| Formula | Symmetry | Case | Method | Remark | Result |
|---|---|---|---|---|---|
| SiO₂(101) (α-cristobalite, 4.9 single silanols/nm²) | - | band of the Si-O stretch of OH bonded to Si (mixed with the bend of OH bonded to Si; motion of the slab's own bonds; one mode per cell) at the reacting site before the step Hf-O-H* + Ti(OMe)4 → Hf-O-Ti(OMe)3* + MeOH (earlier: HfCl4 binds at O-H and loses Cl as HCl, then H2O replaces the grafted group's Cl with OH, releasing HCl (three times)), computational cell 1.6 nm² in area | GGA-PBEsol | - | mean internuclear distance r of the bonds taking part in the stretch 1.621 angstrom |
| surface Si vacancy on C11b WSi₂(110) with Si/W termination | - | without surface reconstruction | r2SCAN meta-GGA | this method missed its lab check on pure metals' adatoms; this ideal face wouldn't be stable in equilibrium; may not be converged with the cell's size | activation energy for diffusion along [1̄10] (formation + migration), stoichiometric crystal at 300 °C 2.09 eV; diffusion activation energy normal to [1̄10], including the defect formation energy, for the stoichiometric crystal at 300 °C 2.09 eV |
| Nb single atom + V_S(top) + V_S(bottom), nearest pair, in free-standing 1T-PtS₂ monolayer | - | - | RPBE on r²SCAN+rVV10 geometries | not checked against measurements; may not be converged; the empty opening is metastable; a trap on the path costs more to leave | through-sheet diffusion barrier from where the atom lands 0.46 eV |
| N_O in amorphous In-Ga-Zn-O (In:Ga:Zn = 4:1:1) | - | O site, d(In–O) = 2.04, 2.09, 2.12 Å in the defect-free cell | r2SCAN meta-GGA | a learned potential made the glass; not checked against measurements, and a related check on crystals missed; one site in one model | charge-state transition level (+1/−1) referenced to the VBM 1.22 eV |
| gas-phase reaction GeH₄ + HN(CH₃)₂ → GeH₃N(CH₃)₂ + H₂ | - | - | r²SCAN-D4//ωB97X-D3(BJ) | the same calculation in ωB97M-V missed its lab check on activation energies | singlet TS enthalpy relative to isolated reactants (T = 298 K) 162.7 kJ/mol |
| Si (silicon) | Fd3̄m | (111) cleavage through a layer of substitutional Ge on Si sites, 3.9 Ge atoms/nm² (1 per 2 primitive surface cells), charge-neutral supercell, cleaved between atomic layers 2.36 Å apart | r²SCAN+rVV10 on r²SCAN geometries | not checked against measurements; may depend on the slab's thickness; less certain, as the guest may lift the face's reconstruction | change in relaxed cleavage energy per germanium atom (energy of segregation from the crystal to the cleaved surface, negative means embrittlement) -0.22 eV; relative change in relaxed W_sep vs. the pure crystal -4.2 %; relaxed cleavage energy (sum over both faces) 3.16 J m⁻² |
| Al-substituted cubic ZnS (F-43m) ([Al] = 8.0×10²⁰ cm⁻³, 3.12% of Zn sites) | - | periodic charge-neutral doping, pristine r2SCAN lattice constants, SOC not included | r2SCAN meta-GGA | not checked against measurements; the sampled k-points may miss some valleys | Fermi level relative to the conduction band minimum of the undoped host at the same electron concentration with a jellium background 1.013 eV |
| cubic diamond (carbon) | - | pair made of a substitutional nitrogen impurity and a lattice vacancy (N(C)–V(C)), net magnetization 0 μB (q = +1), 1 μB (q = 0) | r2SCAN meta-GGA | may be a broken-symmetry spin state | configuration coordinate displacement ΔQ for the +1/0 transition 0.36 amu^½ Å; largest atomic displacement between the +1 and 0 charge states 0.04 angstrom |
| (0001)-oriented hexagonal La₂O₃ with a hydroxylated surface carrying 10.0 OH sites per nm² | - | F atom (bonded to La of the surface; accepting 3 H bonds from O) of reacted HF (split into F (on La) and H (on O)), surface coverage 0.83 nm⁻² | r²SCAN on r²SCAN+rVV10 geometries | one of several forms of this termination; the surface is metastable, as it has a lower form; other products may be lower | Bader effective charge of fluorine in the ground state -0.82 e |
| monoclinic HfO2 | P21/c | La on Hf's site next to Sn on Hf's site, charge 0, spin 1/2, about C1 symmetry | r²SCAN on HSE06 geometries | - | net spin magnetization summed over all Hf sites -0.02 electrons; net spin magnetization summed over all La sites 0.02 electrons; net spin magnetization summed over all O sites 1.01 electrons; net spin magnetization summed over all Sn sites 0.00 electrons |
| Ta substituting for Al at the Σ3 (111)[1-10] symmetric tilt grain boundary in CsCl-type NiAl | - | 7.04 solute atoms per nm² | r²SCAN + Landauer transport | this method missed its lab check on pure metals' clean boundaries; may not be converged | solute contribution to the specific grain boundary resistance 1.91 fΩ m²; area-normalized resistance 2.61 fΩ m²; average electron reflection coefficient 73.8 %; conductance per area from the Landauer formula 0.2827 ×10¹⁵ S/m² |
| clean niobium (110) surface | - | ordered monolayer of the thiol C18H38S (R-SH → RS* + ½ H2, R = octadecyl), surface density 4.34 molecules per nm², 1 in each cell | BEEF-vdW on rev-vdW-DF2 geometries | not checked against measurements | reaction energy per molecule relative to the uncoated surface and gas-phase molecules (negative = favorable) -3.73 eV; substrate work function before coating 4.68 eV |
| T-phase (P42/nmc) ZrO₂ (101) film with 6 layers of metal ions and vacuum on both sides | - | indexed on a 3.6 × 3.6 × 5.2 Å cell, bare, doped with 1 N for O and 1 F for O per 45 Å² cell, dopants in the outermost cation layer | r²SCAN+rVV10 | not checked against measurements | average bond-vector distortion on doping, cation layer 1 counted from the dopant side 0.20 angstrom; average bond-vector distortion on doping, cation layer 2 counted from the dopant side 0.07 angstrom; average bond-vector distortion on doping, cation layer 3 counted from the dopant side 0.02 angstrom; average bond-vector distortion on doping, cation layer 4 counted from the dopant side 0.01 angstrom; average bond-vector distortion on doping, cation layer 5 counted from the dopant side 0.00 angstrom; average bond-vector distortion on doping, cation layer 6 counted from the dopant side 0.01 angstrom |
| amorphous indium gallium zinc oxide with an atomic ratio of In:Ga:Zn = 1:2:1 | - | O atom (bonded to 2 In and 2 Ga; 3.77 Å from the defect) at interstitial H (charge -1; as a hydroxyl; nearest metals Zn at 2.3 Å, Zn at 2.4 Å, Zn at 2.6 Å, Ga at 2.8 Å and Ga at 3.5 Å) | r2SCAN meta-GGA | such values missed their lab check; a learned potential made the glass; metals trap two of the electrons, and in HSE06 such forms are almost never as stable as charge +1; includes a lasting rearrangement of the glass | C_Q(¹⁷O) 2.81 MHz; asymmetry η_Q of the quadrupole coupling tensor 0.72 |
| gas-phase dissociation Ru(NMe2)2 → Ru(NMe2) + NMe2 | - | - | CCSD(T)//ωB97X-D3(BJ) | not checked against measurements | bond dissociation energy (BDE) at 0 K 3.10 eV |
| MgZnO₂ (Pmc21) with 12.5% of the Zn sites occupied by Mo (2.6×10²¹ cm⁻³) | - | ordered alloy, neutral dopants (periodic supercell), pristine r2SCAN lattice, site symmetry C_s, spin-orbit coupling excluded | HSE06 on r²SCAN geometries | not checked against measurements; the host is distorted throughout the cell; another form is close in energy, and other methods may prefer it; the valence band edge is ill-defined | band center of the lowest majority-spin Mo d-derived CB state above the valence-band maximum 4.99 eV; low-energy edge of the first majority-spin molybdenum d level in the conduction band, referenced to the valence band top 4.86 eV; upper band edge of the lowest majority-channel Mo d state in the conduction band relative to the VBM 5.07 eV; occupancy f of the lowest Mo-d level in the CB (majority spin) 0.0 %; localization on Mo of the lowest majority-spin Mo d level in the CB 71 % |
| amorphous Ga-Zn mixed oxide with a molar Ga-to-Zn ratio of 1:5 | - | O atom (bonded to 4 Zn; to 5 Zn without the defect; 3.16 Å from the defect) at an O vacancy (charge +2; the missing O was bonded to 1 Ga and 2 Zn; nearest metals Ga at 2.4 Å, Zn at 2.7 Å, Zn at 2.7 Å, Zn at 2.7 Å and Zn at 2.8 Å) | HSE06 on r²SCAN geometries | such values missed their lab check; a learned potential made the glass | C_Q(¹⁷O) 4.81 MHz |
| the gas-phase silylation Mo(CH2CHCH2)4 + SiH4 → Mo(CH2CHCH2)3(SiH3) + CH3CHCH2 | - | - | PBE0-D3(BJ)//ωB97X-D3(BJ) | not checked against measurements; part of the path wasn't followed, so the barrier may be higher | singlet TS enthalpy relative to isolated reactants (T = 298 K) 85.8 kJ/mol |
| bare anatase TiO₂(101) surface | - | band of the antisymmetric Mo-O stretch of O bonded to Mo and Ti (one mode per cell) at the reacting site after the step MoO2Cl* → MoO2* + Cl* (earlier: MoO2Cl2 dissociates at its bond to Cl), computational cell 1.2 nm² in area | r²SCAN+rVV10 | the product may have lower forms | mean internuclear distance r of the bonds taking part in the stretch 1.800 angstrom; interatomic force constant along the bond axis, from the Cartesian Hessian 27.6 eV/Å² |
| ZnTe (zinc telluride) | F4̄3m | Cl substituting for Te at the Zn core of a 30° Shockley partial, Burgers vector 1/6⟨112⟩, line along ⟨110⟩, glide plane (111), core structure: glide set, unreconstructed, one defect per 17.3 Å of line | r2SCAN meta-GGA | not checked against measurements; includes the potential of a charged line, which depends on the cell | (+1/-1) transition level above the bulk valence band maximum for the defect at the dislocation core 0.62 eV |
| ordered Hf₀.₅Zr₀.₅O₂ | Pc | pair made of a tantalum substitutional on hafnium and a vacancy on the hafnium sublattice (Ta(Hf)–V(Hf)), polar orthorhombic phase, alternating Hf/Zr (001) layers, charge state -1 | r2SCAN meta-GGA | such values missed their lab check, which had only other elements; the frozen core may make Hf's shifts 10 to 20% too large | Hf 4f binding energy shift relative to defect-free bulk in the initial-state approximation (single atom 4.1 Å from the defect centre) -0.45 eV; Hf 4f binding energy shift relative to defect-free bulk in the initial-state approximation (single atom 5.6 Å from the defect centre) -0.04 eV |
| amorphous indium gallium zinc oxide with an atomic ratio of In:Ga:Zn = 2:3:1 | - | O atom (bonded to 1 In and 2 Ga; 2.56 Å from the defect) at an O vacancy holding one H (charge +1; as H on metal; the missing O was bonded to 1 In, 1 Ga and 1 Zn; nearest metals In at 1.7 Å, Zn at 2.1 Å, Ga at 2.4 Å, In at 3.2 Å and In at 3.4 Å) | HSE06 on r²SCAN geometries | such values missed their lab check; a learned potential made the glass; includes a lasting rearrangement of the glass | C_Q(¹⁷O) 6.10 MHz |
| hydroxylated α-Al2O3(0001), with 15.3 bridging OH per nm² | - | reaction O-H* + Nb(OEt)5 → O-Nb(OEt)4* + EtOH (first ligand exchange), 1.37 nm² cell | RPBE//r²SCAN+rVV10 | r2SCAN+rVV10 missed its lab check on barriers | forward barrier from the adsorbed state 0.43 eV; transition-state energy relative to the separated reactants 1.17 eV; backward activation energy from the adsorbed product complex 0.61 eV |
| Hf₀.₅Zr₀.₅O₂ (polar orthorhombic, No. 29) doped with Sr and W on 3.12% and 3.12% of the cation sites respectively | - | fully relaxed at zero stress, one Hf₁₅Zr₁₅SrWO₆₄ special quasirandom structure, uniform switching path that exchanges the polar and spacer layers | r2SCAN meta-GGA | the same calculation in r2SCAN+rVV10 missed its lab check; real films switch at far lower fields | forward-switching intrinsic E_c, from the steepest gradient of the energy–polarization path 9.5 MV/cm; homogeneous-switching coercive field from the path's steepest slope, backward 7.9 MV/cm |